Within r2SCAN, K2AgYCl6 (space group P21/c, No. 14) is found to have a band gap Eg neglecting spin-orbit coupling (r2SCAN) of 4.12 eV. Fr3PdH5 (space group P4/mbm, No. 127) was studied in r2SCAN, where its m* of holes parallel to the (001) plane equals 0.65 m₀ and its hole eff. mass (c direction) equals 0.72 m₀.